{"compound": "ScZrNi4Al2", "space_group": "P-6m2", "method": "HSE06", "bulk modulus [GPa]": 140}
{"compound": "Co3InAl2", "space_group": "P4/mmm", "method": "HSEsol", "bulk modulus [GPa]": 195}